DFT results

PBE gives the neutral Ge vacancy in GeSi<sub>5</sub> (I-4m2, #119) (supercell of 30 atoms, under silicon-rich conditions) a defect formation energy of 3.44 eV.
PBE predicts that the neutral Se vacancy in ordered ZnSe<sub>0.5</sub>Te<sub>0.5</sub> (R3m, #160) (28-atom cell, μ<sub>i</sub> = μ<sub>i</sub>(pure element)) has a defect formation energy of 3.34 eV.
PBE gives Nb<sub>2</sub>O<sub>5</sub> (Pmmn, #59) (remark: doubtful: it includes the strain energy of another functional's geometry) an energy of formation of -2.62 eV/atom. Experimentally, Nb2O5 (phase not stated) has a formation enthalpy of -455.2 kcal/mol (298 K, combustion calorimetry).
MS2 predicts that the neutral F vacancy in rutile MnF<sub>2</sub> (supercell of 24 atoms, under manganese-rich conditions) (remark: doubtful: it includes the strain energy of another functional's geometry) has a defect formation energy of 1.78 eV.